Simulation summary

Compound  Space group  Functional  Remark  Mixing energy relative to BiSbTe3 and ScSbTe3 in the P2/m structure [meV atom⁻¹]
BiSb2ScTe6  Pm  r2SCAN+rVV10  doubtful: it includes the strain energy of another functional's geometry  -4.176